## Ru2BaO8 (space group C2/m)
DFT (r2SCAN) results
magnetic moment: 0.18 μB per atom

## InIr4Sr2Ge3 (space group C222), Si incorporated on the Ge sublattice (4-fold site), 1 of 9 replaced
DFT (r2SCAN) results
substitution energy: -0.28 eV

## Ruddlesden-Popper Ba2ZrO4 (space group I4/mmm), Si substituting for O (next to 1 Zr), 1 in 20
MACE-MPA-0+D3(BJ) (machine-learned potential) results
substitution energy: 7.92 eV

## Al2PdPt2MnTi2 (space group P-4m2), neutral Pt vacancy (next to 4 Al, 4 Pd and 4 Ti), 32-atom simulation cell, with respect to the elemental phases
DFT (PBEsol) results
formation energy: 2.36 eV

## MnFe14Zn (space group Cmmm), neutral Fe vacancy (site 4 of 6), 32-atom cell
DFT (r2SCAN) results
mean outward shift of the defect site's first shell of neighbours: -0.119 Å
largest shift of a host atom: 0.129 Å

## Mn8Ge (space group I4/mmm)
optB88-vdW results
theoretical band gap: 0.00 eV

## Pd3Sc2Mg (space group P4/mmm), (110) surface plane, 9.3 Å thick film
MVS results
work function: 3.83 eV

## W2Nb2S7Se (space group P3m1), Sb incorporated on the S sublattice (site 7 of 7), with 4.76% antimony
rev-vdW-DF2 results
density of states within about 0.4 eV of the Fermi level: 0.387 states/eV per atom